At the r2SCAN level, the recoil ejection of O from the surface of fluorinated α-Al2O3(1-102), with 8.2 terminal F and 8.2 bridging F per nm² (kick along the outward normal to the O atom, which has 4 O-Al bonds to the surface and lies 2.41 Å below the highest atom, 1.22 nm² cell at 0 K) shows a mean length of its O-Al bonds to the surface (before the kick) of 1.92 Å, a Bader charge of the kicked O (before the kick) of -1.66 e and a mean Bader charge of the Al bonded to it (before the kick) of 2.51 e.